At the optB88-vdW level, Pt replacing Cr (Pt_{Cr}) in tetragonal MgCr₂O₄ (space group I4₁/amd) (1 in 8) (remark: doubtful: the moment doesn't fit the electron count, so bands are partly filled on this k-mesh) shows a net spin moment of the cell of 2.152 μB and a largest spin moment on one atom of 2.618 μB.
At the SCAN+rVV10 level, Pb replacing Ga (Pb_{Ga}) in tetragonal ordered In₀.₇₅Ga₀.₂₅N (space group P4̄m2) (1 in 8) (remark: doubtful: the moment doesn't fit the electron count, so bands are partly filled on this k-mesh) shows a net spin moment of the cell of 0.750 μB and a largest spin moment on one atom of 0.096 μB.
At the HISS level, Mo replacing Fe (Mo_{Fe}) (4-fold site) in cubic Fe₃O₄ (space group Fd3̄m) (1 in 12) shows a net spin moment of the cell of 48 μB and a largest spin moment on one atom of 4.122 μB.
According to r2SCAN+rVV10, a neutral vacancy on the Cl sublattice (V_{Cl}) in orthorhombic CaInClBr₂ (space group Cmcm) (30-atom cell) has a net spin moment of the cell of 1 μB and a largest spin moment on one atom of 0.151 μB.